| formula | space group | system | method | remark | γ_surf [J m-2] |
|---|---|---|---|---|---|
| cubic Laves phase SrAl2(100) surface | - | - | r²SCAN | - | 0.84 |
| copper gallium aluminum sulfide (Cu2GaAlS4) | I-4, No. 82 | (100)-oriented surface | r²SCAN | - | 0.99 |
| Sr8AlHf7N16 | C2/m | (13-1) surface | r²SCAN | - | 0.90 |
| Cd8Al8BiSb7Te8(2-15) surface | P1, No. 1 | - | r²SCAN | - | 0.41 |
| barium zinc oxide (BaZn2O3) | Cmcm, No. 63 | (101)-oriented surface | r²SCAN | - | 0.89 |
| MgB2O4(100) surface | C2/c, No. 15 | - | r²SCAN | - | 0.51 |
| terbium nickel germanide (TbNiGe2) | Cmcm, No. 63 | (131)-oriented surface, spin polarisation off | PBEsol | - | 1.19 |
| praseodymium mercury silicide (Pr2HgSi2) | P4/mbm, No. 127 | (211)-oriented surface | r²SCAN | - | 1.00 |
| La16IrSi11 | P-4 | (201) surface | r²SCAN | - | 1.03 |
| double perovskite Ba2NiWO6(111) surface | - | - | r²SCAN+U+rVV10 | - | 1.31 |
| La2Ni2Ir | Immm | (112) surface, no spin | r²SCAN+rVV10 | - | 1.37 |
| PdH6C4O4 | P21/m | (100) surface | r²SCAN+rVV10 | - | 0.12 |
| La16OsO16Se3S8(10-1) surface | Cm, No. 8 | - | r²SCAN | may be polar | 0.68 |
| cadmium beryllium telluride (CdBeTe2) | Pna21, No. 33 | (320)-oriented surface | r²SCAN+rVV10 | - | 0.41 |
| lithium barium hafnium sulfide (Li2Ba2HfS5) | C2/m, No. 12 | (10-1)-oriented surface | r²SCAN | - | 0.36 |
| lithium cadmium zinc phosphide (Li2CdZnP2) | R3m, No. 160 | (01-18)-oriented surface | r²SCAN | - | 0.65 |
| Pd-Cu-Zn compound PdCuZn3 | Pnma, No. 62 | (210)-oriented surface | r²SCAN | - | 1.19 |
| ordered Ge0.5Si0.5S2(010) surface | I222, No. 23 | - | r²SCAN | - | 0.04 |
| cesium silver niobium telluride (Cs2AgNbTe4) | Fddd, No. 70 | (001)-oriented surface | r²SCAN+rVV10 | - | 0.17 |
| K8NaAg7Bi8Cl40(20-1) surface | C2, No. 5 | - | r²SCAN | perhaps lowered by a distortion | 0.17 |
| Cs16OF15(01-15) surface | R-3m, No. 166 | - | r²SCAN | perhaps lowered by a distortion | 0.24 |
| RhSbAs(11-1) surface | P21/c, No. 14 | - | r²SCAN | - | 1.28 |
| Ti7SnNb8Sb8O48(110) surface | P1, No. 1 | - | r²SCAN | - | 0.89 |
| titanium tantalum oxide (TiTa3O6) | R-3, No. 148 | (11-20)-oriented surface | r²SCAN+rVV10 | - | 1.49 |